Computed values

When interstitial H near the Si3N4/GaN interfaces on both polar faces (interface 1: amorphous Si3N4 on the (0001) Ga-terminated face of GaN, site 5.0 Å into the Si3N4, bonded to 1 N at q = +1, to 1 Si at q = -1) is calculated with DFT (r2SCAN) (remark: one site in one model; shallow levels aren't counted; its depth differs with its charge), the thermodynamically stable charge state for all Fermi levels in the GaN gap is 1 e.

We ran HISS on the nitrogen vacancy with an added sulfur atom near the interface of Al2O3 deposited on GaN(0001) (at a depth of 1.5 Å in GaN, measured from interface 1 between its Ga face (0001) and Al2O3) (remark: one site in one model; shallow levels aren't counted) and found that its thermodynamically stable charge state for all Fermi levels in the GaN gap is 1 e.